| compound | symmetry | case | functional | result |
|---|---|---|---|---|
| hexagonal MnAl6Sn2 intermetallic | P-62m, no. 189 | - | PBEsol+DMFT | max. long-lived d moment (PM state) 0.571 μ_B; largest instantaneous d-electron local moment 1.907 μ_B; ratio of the quasiparticle effective mass to the band mass 1.711 |
| rhombohedral Au6In5Bi intermetallic | R32, no. 155 | +4.5% uniaxial deformation along [1-100] | DFT (r2SCAN) | lattice parameter a 7.743 Å; cell parameter along the c axis 16.68 Å; ρ 11.77 g cm⁻³; ⟨d_NN⟩ 2.802 Å; shortest Bi nearest-neighbour distance 2.971 Å; maximum distance from Bi to its first-shell neighbors 3.019 Å |
| tetragonal barium magnesium gold silicide BaMgAuSi2 | I-4m2, no. 119 | - | hybrid DFT (HSE06) | DOS within ~0.2 eV of E_F 0.225 states/eV per atom |
| monoclinic Mg2 O8 Si2 Sn1 | C2/m, no. 12 | - | hybrid DFT (HSE06) | cell volume per atom 10.1 Å^3/atom |
| Ni2FeCo | I-4m2 | - | DFT-PBEsol | cell volume per atom 10.6 Å^3/atom |
| AsNO | Cc | - | DD-r2SCANH | calculated smallest direct gap 5.963 eV |
| rhombohedral Br6 Ge1 Pb2 | R-3m, no. 166 | - | r2SCAN+rVV10 | m_e* 0.50 m₀ |
| monoclinic tin indium telluride Sn2InTe4 | P2/m, no. 10 | - | DFT (r2SCAN) | ρ 6.193 g cm⁻³; ⟨d_NN⟩ 3.038 Å; lattice parameter a 7.356 Å; unit cell dimension b 4.263 Å; cell parameter along the c axis 7.379 Å; β angle of the conventional unit cell 91.77 deg |
| InGa2Se4 | P-42m | +1.2% biaxial strain in the (100) plane | DFT (r2SCAN) | calculated E_g 0.00 eV |
| trigonal C6H16ClN | P31c, no. 159 | at p = 2 GPa | DFT (LDA) | calculated smallest direct gap 6.167 eV |
| Fe2Pt | P-3m1 | at 5 GPa | MEAM (force field) | cell volume per atom 12.4 Å^3/atom |
| hexagonal vanadium gold aluminum carbide V4AuAlC2 | P-6m2, no. 187 | - | hybrid DFT (HSE06) | calculated E_g 0.00 eV |
| CsRhS2 | R-3m | - | PET-OMat-S (machine-learned potential) | G_VRH 31.56 GPa; E_VRH 80.52 GPa; C11 122.8 GPa; C12 36.72 GPa; C13 35.35 GPa; C33 85.79 GPa |
| Ni4SnSi3 | Cmm2 | - | DFT (r2SCAN) | calculated E_g 0.00 eV |
| monoclinic silver zinc aluminum selenide AgZn2AlSe4 | Pm, no. 6 | - | DFT-PBEsol | heat of formation -0.57 eV/atom |
| MgHf2Ni4Al | P312 | - | PET-OMat-S (machine-learned potential) | transverse elastic wave velocity in the polycrystal 2.439 km s⁻¹; Debye temperature from elastic constants 331.4 K |